DFT (r2SCAN) gives Sr2Cu3ZnAl4 (space group P-4m2) a 450 nm reflectance of 60 %, a 550 nm reflectance of 63 %, a 633 nm reflectance of 69 % and a 650 nm reflectance of 70 %.
DFT (r2SCAN) predicts that Ca2ZnAl (space group Amm2, orthorhombic) has a 450 nm reflectance of 59 %, a 550 nm reflectance of 61 %, a 633 nm reflectance of 64 % and a 650 nm reflectance of 66 %.
DFT (r2SCAN) gives La6SnSb (space group P4/mmm, tetragonal) a 450 nm reflectance of 43 %, a 550 nm reflectance of 59 %, a 633 nm reflectance of 66 % and a 650 nm reflectance of 64 %.
DFT (r2SCAN) gives Ca3Mg9Ag2 (space group Immm) a 450 nm reflectance of 72 %, a 550 nm reflectance of 80 %, a 633 nm reflectance of 81 % and a 650 nm reflectance of 81 %.
DFT (r2SCAN) gives Sr2Pt2Sn (space group C2/c, monoclinic) a 450 nm reflectance of 46 %, a 550 nm reflectance of 51 %, a 633 nm reflectance of 53 % and a 650 nm reflectance of 54 %.
DFT (r2SCAN) predicts that Ba2Pt4InSn (space group P-3m1) has a 450 nm reflectance of 38 %, a 550 nm reflectance of 48 %, a 633 nm reflectance of 55 % and a 650 nm reflectance of 56 %.
DFT (r2SCAN) gives CaPd5Ga7 (space group Imm2, orthorhombic) a 450 nm reflectance of 55 %, a 550 nm reflectance of 58 %, a 633 nm reflectance of 64 % and a 650 nm reflectance of 65 %.
DFT (r2SCAN) gives ScRh6Ga5 (space group Cmmm, orthorhombic) a 450 nm reflectance of 46 %, a 550 nm reflectance of 44 %, a 633 nm reflectance of 45 % and a 650 nm reflectance of 46 %.
DFT (r2SCAN) gives Sr2Ir2Zn (space group Immm, orthorhombic) a 450 nm reflectance of 43 %, a 550 nm reflectance of 48 %, a 633 nm reflectance of 51 % and a 650 nm reflectance of 51 %.
r2SCAN+U predicts that LuNi7O12 (space group Im-3, cubic) has a 450 nm reflectance of 30 %, a 550 nm reflectance of 27 %, a 633 nm reflectance of 30 % and a 650 nm reflectance of 31 %.
r2SCAN+rVV10 predicts that BaLaPd2Sb2 (space group P-3m1) has a 450 nm reflectance of 30 %, a 550 nm reflectance of 37 %, a 633 nm reflectance of 47 % and a 650 nm reflectance of 47 %.
DFT (r2SCAN) predicts that Y2Zr3Rh2 (space group C2/m) has a 450 nm reflectance of 48 %, a 550 nm reflectance of 54 %, a 633 nm reflectance of 58 % and a 650 nm reflectance of 58 %.
DFT (r2SCAN) gives pentacopper silicide (space group Cmmm, orthorhombic) a 450 nm reflectance of 48 %, a 550 nm reflectance of 58 %, a 633 nm reflectance of 74 % and a 650 nm reflectance of 79 %.
DFT (r2SCAN) predicts that WRh3Pt (space group P-1, triclinic) has a 450 nm reflectance of 68 %, a 550 nm reflectance of 70 %, a 633 nm reflectance of 70 % and a 650 nm reflectance of 70 %.
DFT (r2SCAN) gives Zr3Sn2 (space group P4/mbm, tetragonal) a 450 nm reflectance of 45 %, a 550 nm reflectance of 45 %, a 633 nm reflectance of 50 % and a 650 nm reflectance of 49 %.
DFT (r2SCAN) predicts that NbPtSi (space group Pnma) has a 450 nm reflectance of 47 %, a 550 nm reflectance of 52 %, a 633 nm reflectance of 51 % and a 650 nm reflectance of 51 %.
DFT (r2SCAN) gives CaCuGe (space group P63/mmc) a 450 nm reflectance of 56 %, a 550 nm reflectance of 60 %, a 633 nm reflectance of 48 % and a 650 nm reflectance of 48 %.
DFT (r2SCAN) predicts that Sr2Pt4GaSi3 (space group P-4m2, tetragonal) has a 450 nm reflectance of 51 %, a 550 nm reflectance of 62 %, a 633 nm reflectance of 62 % and a 650 nm reflectance of 62 %.
DFT (r2SCAN) predicts that Sr3Rh8B6 (space group Fmmm) has a 450 nm reflectance of 43 %, a 550 nm reflectance of 46 %, a 633 nm reflectance of 47 % and a 650 nm reflectance of 48 %.
DFT (r2SCAN) gives LiBaIn (space group I4/mmm, tetragonal) a 450 nm reflectance of 46 %, a 550 nm reflectance of 57 %, a 633 nm reflectance of 61 % and a 650 nm reflectance of 59 %.
DFT (r2SCAN) gives CaRhIr (space group Imma, orthorhombic) a 450 nm reflectance of 70 %, a 550 nm reflectance of 70 %, a 633 nm reflectance of 73 % and a 650 nm reflectance of 73 %.
DFT (r2SCAN) predicts that ScZr5N4 (space group C2/m) has a 450 nm reflectance of 41 %, a 550 nm reflectance of 49 %, a 633 nm reflectance of 50 % and a 650 nm reflectance of 51 %.
DFT (r2SCAN) gives Y2Au3Ga5 (space group P-4m2, tetragonal) a 450 nm reflectance of 51 %, a 550 nm reflectance of 56 %, a 633 nm reflectance of 54 % and a 650 nm reflectance of 54 %.
DFT (r2SCAN) gives HfZr8 (space group I4/mmm, tetragonal) a 450 nm reflectance of 51 %, a 550 nm reflectance of 53 %, a 633 nm reflectance of 58 % and a 650 nm reflectance of 59 %.